Calculated properties

HSE06 run on monoclinic Sr2SnS3 (C2/c, monoclinic) finished: theoretical band gap = 2.53 eV
HSE06 run on BaGa (P63/mmc), (11-20) surface, 11.2 Å film finished: theoretical band gap = 0.00 eV
HSEsol run on Ca5PdAu4, slab cut parallel to the (110) plane, thickness of about 8 Å, with substitution of the outermost Au by Cu finished: theoretical band gap = 0.00 eV
r2SCAN+rVV10 run on trigonal SnBiTe3 (P-31m, trigonal) finished: theoretical band gap = 0.25 eV
GW (G0W0 from PBEsol) run on tetragonal sodium alanate (I4_1/a, tetragonal) finished: theoretical band gap = 6.70 eV
HSE06 run on tetragonal Sc5Al3 (P4/mmm, tetragonal), (110)-oriented surface, 6.6 Å thick film finished: theoretical band gap = 0.00 eV
PBEsol run on BaCrP2O7 (P-1) finished: theoretical band gap = 1.25 eV
PBEsol run on rhombohedral Fe3Ni (R-3m, rhombohedral) finished: theoretical band gap = 0.00 eV
HSE06 run on tetragonal FeCoPdNi (P4mm, tetragonal), (110)-oriented surface, 7.2 Å thick film finished: theoretical band gap = 0.00 eV
MGGAC run on Heusler MgPd2Sb, (110)-oriented surface, 4.6 Å thick film finished: theoretical band gap = 0.00 eV
r2SCAN run on monoclinic BaSr3Pt4Te4 (C2/m, monoclinic) finished: theoretical band gap = 0.00 eV
HSEsol+SOC run on Hf2TaS3Se3 (R3), sheet, 1 layer finished: theoretical band gap = 0.00 eV
LDA run on tetragonal SrCoSi (P4/nmm, tetragonal), (100)-oriented surface, 5.8 Å thick film finished: theoretical band gap = 0.00 eV
LDA run on cubic cobalt phosphoselenide (P2_13, cubic), (001)-oriented surface, 5.5 Å thick film finished: theoretical band gap = 0.00 eV
r2SCAN run on tetragonal V3Mo2Rh (P4/mmm, tetragonal), (101)-oriented surface, 11.5 Å thick film finished: theoretical band gap = 0.00 eV
HSE06 run on tetragonal ScRu2Ga2 (P4/mbm, tetragonal), (100)-oriented surface, 10.6 Å thick film finished: theoretical band gap = 0.00 eV